Calculated properties

compound & system & method & remark & initial-state chemical shift of the Zn 1s binding energy from its mean in the defect-free film [eV] & initial-state chemical shift of the Zn 1s XPS binding energy from the same atom's defect-free value [eV] \\
\hline
amorphous InGaZnO4 of low density (5.53 g/cm³) & Zn atom (bonded to 4 O; 3.13 Å from the defect) at an O vacancy (charge +2; the missing O was bonded to 2 In and 2 Zn; nearest metals In at 2.0 Å, Zn at 2.5 Å, In at 2.6 Å, Zn at 3.1 Å and Zn at 3.3 Å) & DFT-r2SCAN & not checked against measurements; a learned potential made the glass; includes a lasting rearrangement of the glass; without the cell's charged background, about 0.2 eV higher per unit of positive charge; with the core hole its sign may differ & 0.33 & 0.10 \\